Computed values

polar orthorhombic (Pca21) Hf0.5Zr0.5O2 with Mn on 6.25% of the cation sites and compensating vacancies on 3.12% of the O sites, stress-free, one quasi-random Hf15Zr15Mn2O62 cell, uniform polarization reversal with oxygen crossing the cation planes, through Pbcm by GGA-PBEsol (remark: the same calculation in r2SCAN+rVV10 missed its lab check; real films switch at far lower fields) -> intrinsic coercive field from the path's steepest slope (forward) 16.2 MV/cm, intrinsic coercive field from the path's steepest slope (backward) 16.3 MV/cm
a single Cu adatom on Ni(111) by RPBE -> distance to the nearest Ni atom (at its lowest site) 2.41 Å, height above the clean surface's outermost atom (at its lowest site) 1.90 Å, Bader charge (at its lowest site) 0.07 e, magnitude of its Hirshfeld spin moment (at its lowest site) 0.04 μB, energy in the hcp hollow less that in the fcc hollow 0.017 eV
clean Ru(0001) surface, reaction CH3S* → CH3* + S* at a full inhibitor layer of methanethiol (bound by MeSH → CH3S* + ½ H2; 6.3 per nm²), 1.57 nm² cell by transition-state theory on rev-vdW-DF2//r²SCAN+rVV10 (remark: r2SCAN+rVV10 missed its lab check on layers' densities and losses; the products may lie far above their lowest places) -> log10 of the reverse rate constant in s⁻¹ (250 °C) 7.0
rutile TiO2 with 1 Mg_Ti and 2 H_i per 16-f.u. cell, lowest arrangement found, stress-free, space group P-1, the ideal rutile cell's axes a ≤ b by r²SCAN+rVV10 (remark: this method missed its lab check; the rutile cell can't hold a distortion that may lower it; functionals disagree on whether it's polar; undoped rutile TiO2 comes out much too soft) -> soft-mode frequency along a 142 cm-1, soft-mode frequency along b 70 cm-1, soft-mode frequency along c 49 cm-1, soft-mode share of the ionic permittivity along a 0.33, soft-mode share of the ionic permittivity along b 0.24, soft-mode share of the ionic permittivity along c 0.43
amorphous phase of In-Ga-Zn-O with 1:1:2 cation stoichiometry, O atom (bonded to 2 Ga and 1 Zn at 1.86 to 2.01 Å), defect-free, quenched sample 3 by LAK on r²SCAN geometries (remark: such values missed their lab check; a learned potential made the glass) -> quadrupole coupling C_Q of ¹⁷O 4.27 MHz
[Ni(C3H4N2)(OH)(H2O)4]⁺(aq), octahedral, triplet, ligand bound by 1 ring N, protonated at ring N; ligand, in any protonation state: imidazole by ωB97M-V/SMD//B3LYP-D4 with no outer waters -> Wiberg bond order from Ni to the ligand's ring N 0.22, Wiberg bond order from Ni to hydroxide 0.25, lowest Wiberg bond order from Ni to water 0.13, highest Wiberg bond order from Ni to water 0.15
Cl at the Rh(111)/TaN(0001) coincidence interface with Ta-terminated WC-type TaN, one solute atom per 1.00 nm², matched at 16:13 surface cells, rotated by 13.9°, TaN strained by 1.5% and 1.5% by RPBE (remark: not checked against measurements; an idealized interface, with no sites tried inside the TaN) -> segregation energy from a substitutional site in bulk Rh (negative if bound) (most stable site) -0.64 eV
GaP (gallium phosphide), N replacing P, neutral, 1e20 defects/cm³ by PBEsol (partly with r²SCAN force constants) + T-matrix and Boltzmann transport (remark: the same calculation in r2SCAN missed its lab check) -> lattice thermal conductivity at 300 K (free paths limited by boundaries to 20 nm) 6.92 W/(m K), lattice thermal conductivity at 300 K (free paths limited by boundaries to 100 nm) 16.7 W/(m K), lattice thermal conductivity at 300 K (free paths limited by boundaries to 1000 nm) 40.1 W/(m K)